Simulation summary

W$_{3}$Ge$_{2}$Si$_{4}$ [Fmm2], neutral vacant W site (Va$_\text{W}$) (next to 2 Ge and 8 Si), 27-atom cell, from the pure elements
functional: LDA
remark: doubtful: it includes the strain energy of another functional's geometry
defect formation energy: 3.01 eV

ordered Si$_{0.3}$Ge$_{0.7}$ [R3m], neutral Si self-interstitial (Si$_\text{i}$), 40-atom cell, Si-rich
functional: revTPSS
remark: doubtful: it includes the strain energy of another functional's geometry
defect formation energy: 3.03 eV

RuIn$_{2}$ [Fddd], neutral vacant In site (Va$_\text{In}$), 24-atom cell, In-rich
functional: PET-OMat-S (machine-learned potential)
defect formation energy: 0.51 eV

Na6Cl5Br [C2/m], neutral Na vacancy (next to 1 Br and 5 Cl), 36-atom cell, from the pure elements
functional: SevenNet-l3i5 (machine-learned potential)
defect formation energy: 3.64 eV

FeCoNi [I4mm], neutral vacant Co site (Va$_\text{Co}$), 27-atom cell, from the pure elements
functional: PET-OMat-S (machine-learned potential)
defect formation energy: 1.59 eV

HfZrPtS$_{6}$, neutral S on the Pt site (S$_\text{Pt}$) in a sheet, 36-atom cell, from the pure elements
functional: vdW-DF2
remark: doubtful: it includes the strain energy of another functional's geometry
defect formation energy: 1.96 eV

TiSn2S3Se3 [P3m1], neutral Sn vacancy (site 1 of 2), 36-atom cell, from the pure elements
functional: r²SCAN
remark: doubtful: it includes the strain energy of another functional's geometry
defect formation energy: 3.21 eV

RbKSn2O3 [R-3m], neutral O vacancy, under +1% of biaxial strain in the (0001) plane (on the ordered crystal's own axes), 28-atom cell, from the pure elements
functional: LAK
remark: doubtful: it includes the strain energy of another functional's geometry
defect formation energy: 4.53 eV

RuNiSi$_{2}$ [P2$_{1}$], neutral vacant Ru site (Va$_\text{Ru}$), 32-atom cell, from the pure elements
functional: MACE-MPA-0 (machine-learned potential)
defect formation energy: 1.80 eV

In3GaTe2Se2 [P3m1], neutral Te vacancy (site 1 of 2), 32-atom cell, from the pure elements
functional: MACE-MPA-0+D3(BJ) (machine-learned potential)
defect formation energy: 1.57 eV

SnSi$_{2}$CGe$_{2}$ [P3m1], neutral Si on the Ge site (Si$_\text{Ge}$) (3-fold site), under -2% of biaxial strain in the (0001) plane (on the ordered crystal's own axes), 54-atom cell, from the pure elements
functional: PET-OMAD-S (machine-learned potential)
defect formation energy: -0.05 eV

WVS4 [P-6m2], neutral V-on-W antisite, 24-atom cell, from the pure elements
functional: PBE
remark: doubtful: it includes the strain energy of another functional's geometry
defect formation energy: -0.09 eV

ZrSSe [P3m1], neutral vacant S site (Va$_\text{S}$) (site 1 of 3), 36-atom cell, from the pure elements
functional: r2SCAN+D3(BJ)
defect formation energy: 4.27 eV

TiN, neutral vacant N site (Va$_\text{N}$), 32-atom cell, Ti-rich
functional: LDA
remark: doubtful: it includes the strain energy of another functional's geometry
defect formation energy: -0.99 eV

Ge3C [P63mc], neutral Ge vacancy (next to 1 C), 32-atom cell, Ge-rich
functional: MACE-MPA-0 (machine-learned potential)
defect formation energy: 0.31 eV

GeSi$_{11}$ [P3m1], neutral vacant Ge site (Va$_\text{Ge}$), 48-atom cell, Si-rich
functional: r²SCAN
remark: doubtful: it includes the strain energy of another functional's geometry
defect formation energy: 3.79 eV